At the r2SCAN + spin-orbit coupling level, C4H9FNO3P (space group P2_12_12_1) shows a valence spin splitting of 0.00 meV and a conduction spin splitting of 0.00 meV.
At the r2SCAN + spin-orbit coupling level, ordered Hg0.5Zn0.5S (space group Pmn2_1) shows a valence spin splitting of 0.00 meV, a valence spin splitting coefficient α of 0.17 eV Å and a conduction spin splitting of 0.00 meV.
At the r2SCAN + spin-orbit coupling level, MgZrIrIn (space group F-43m) shows a valence spin splitting of 0.00 meV, a conduction spin splitting of 10 meV and a conduction spin splitting coefficient α of 0.16 eV Å.
According to r2SCAN + spin-orbit coupling, La6TeO12 (space group R-3) has a valence spin splitting of 0.00 meV, a valence spin splitting coefficient α of 0.00 eV Å, a conduction spin splitting of 0.00 meV and a conduction spin splitting coefficient α of 0.00 eV Å.
According to r2SCAN + spin-orbit coupling, Hg2SiF6 (space group P-1) has a valence spin splitting of 0.00 meV, a valence spin splitting coefficient α of 0.00 eV Å, a conduction spin splitting of 0.00 meV and a conduction spin splitting coefficient α of 0.00 eV Å.
According to r2SCAN + spin-orbit coupling, K2CaP2O7 (space group P2_1/c) has a valence spin splitting of 0.00 meV, a valence spin splitting coefficient α of 0.00 eV Å, a conduction spin splitting of 0.00 meV and a conduction spin splitting coefficient α of 0.00 eV Å.
According to r2SCAN + spin-orbit coupling, KTl2BiCl6 (space group R3) has a valence spin splitting of 0.00 meV, a conduction spin splitting of 65 meV and a conduction spin splitting coefficient α of 0.31 eV Å.
At the r2SCAN + spin-orbit coupling level, Cs2AuICl6 (space group I4/mmm) shows a valence spin splitting of 0.00 meV, a valence spin splitting coefficient α of 0.00 eV Å, a conduction spin splitting of 0.00 meV and a conduction spin splitting coefficient α of 0.00 eV Å.